{"compound": "V_Si near the interface of 4H-SiC with SiO2 on both polar c-plane faces", "system": "3.8 Å into the 4H-SiC from interface 2, the C face, (000-1), of 4H-SiC against SiO2, at a site bonded to 4 C", "method": "HSE06", "remark": "one site in one model; one charge is only metastable; this method missed its lab check", "Franck–Condon level for -3 → -4 above the valence band top of 4H-SiC [eV]": 3.92, "energy gained by relaxing the defect in charge state -4 from the geometry of charge state -3 [eV]": 0.46, "Franck–Condon level for -4 → -3 above the valence band top of 4H-SiC [eV]": 3.04, "energy gained by relaxing the defect in charge state -3 from the geometry of charge state -4 [eV]": 0.42, "mass-weighted atomic displacement on charge capture or emission, ΔQ (-3/-4) [amu^½ Å]": 1.0}